Simulation summary

Crystal & Symmetry & Method & Computed energy gap [eV] \\
\hline
cubic MgCu2Ga & Fm-3m & HSE06 hybrid DFT & 0.00 \\